Computed values

formation of [Ti(C3H4O3)(OH)2(H2O)2] from [Ti(OH)4(H2O)2] and C3H6O3 in aqueous solution with release of 2 H2O, ligand, in any protonation state: L-lactate; PBE0-D3(BJ)/SMD//B3LYP-D4 with 12 explicit outer waters (remark: not checked against measurements, and ωB97M-V/SMD's mean absolute error on binding constants is 1.8 log units); log K at 25 °C 14.7
aqueous equilibrium [WO3(OH)]⁻ + HF + H2O ⇌ [WO2F(OH)2(H2O)]⁻; r2SCAN-D4/SMD//B3LYP-D4 with 12 explicit outer waters (remark: not checked against measurements, and ωB97M-V/SMD's mean absolute error on binding constants is 1.8 log units); log K at 25 °C 5.8